First-principles data

isolated neutral Hg–Pb atom pair, energy: CM frame, scattering: classical, potential: repulsive part, state: lowest found | scalar-relativistic MP2 (remark: not checked against measurements) | momentum-transfer cross section (at 100 eV) 6.30 Å² | momentum-transfer cross section (at 300 eV) 4.22 Å²
an isolated pair of neutral V and I atoms, lowest electronic state found, classical scattering by the repulsive part of the potential, by centre-of-mass energy | scalar-relativistic LDA (remark: not checked against measurements) | momentum-transfer cross section (at 100 eV) 4.67 Å² | momentum-transfer cross section (at 300 eV) 2.87 Å² | momentum-transfer cross section (at 1000 eV) 1.48 Å² | momentum-transfer cross section (at 3000 eV) 0.765 Å²